Computed values

PBEsol run on Pt₆CuSb (Fm-3m) finished: calculated energy gap = 0.00 eV